Computed values

crystal & symmetry & theory & formation energy [eV per atom] \\
\hline
Ba2CeFe2O6 & R-3m, rhombohedral & r2SCAN+U & -2.61 \\
Sc2CoPdC & P4/mmm, tetragonal & DFT (r2SCAN) & -0.59 \\
Sc2CrSi2 & C2/m, monoclinic & DFT (r2SCAN) & -0.66 \\
CsPu(AsO4)2 & P-3, trigonal & DFT (r2SCAN) & -1.96 \\